DFT results

Q: What does r2SCAN meta-GGA give for a (10-10) slab of InNiF6 (R-3) (slab thickness = 5.8 Å)?
A: The E_vac − E_CBM is 8.6 eV.

Q: What does MGGAC give for a sheet of PoHgSe2 (C2/m) (4 layers)?
A: The E_vac − E_CBM is 4.3 eV.

Task: estimate the vdW-DF-cx result for a (100) slab of BaZnTiSe4 (P4/nbm) (slab thickness = 12.2 Å).
Answer: E_vac − E_CBM 4.2 eV

Q: What does r2SCAN meta-GGA give for a (010) thin film of YbF3 (t ≈ 10 Å, outermost F atoms replaced with Br) (remark: doubtful: the result may owe much to the strain of another method's geometry; 4f levels left out)?
A: The E_vac − E_CBM is 5.4 eV.